La3Ag2NiGa2Sn in Amm2
functional: r2SCAN
volume: 23 Å³/atom

tetragonal Cu2ZnI4 in P-42m, tetragonal, gallium replacing zinc (GaZn), 1 in 4
functional: HSE06
lattice constant a: 6.152 Å
lattice constant c: 6.045 Å
mean distance from the doped site to its 4 nearest neighbours: 2.826 Å
change in volume per atom: 1.620 %

Ni2Ge in P63/mmc
functional: BEEF-vdW
density of states within about 0.4 eV of the Fermi level: 0.609 states/eV per atom

tetragonal DyCo2Si2 in I4/mmm, tetragonal, (100) surface, 7.7 Å film
functional: PBEsol
density of states within about 0.2 eV of the Fermi level: 1.865 states/eV per atom
spin polarisation near the Fermi level: -59.88 %
largest spin moment on one atom: 4.770 μB

tetragonal Fe4Co3PtNi2 in P4mm, tetragonal, (110) surface, 8.0 Å film
functional: r2SCAN
work function: 4.9 eV

tetragonal Ag9Ga2Sn in P4/mmm, tetragonal
functional: r2SCAN
remark: doubtful
density of states within about 0.4 eV of the Fermi level: 0.325 states/eV per atom

damiaoite (PtIn2), tungsten replacing platinum (WPt), 1 in 8
functional: HSE06
substitution energy: 5.1 eV

orthorhombic LaOs2B2 in Fddd, orthorhombic, carbon replacing boron (CB), 1 in 12
functional: r2SCAN+D3(BJ)+SOC
density of states within about 0.4 eV of the Fermi level: 0.379 states/eV per atom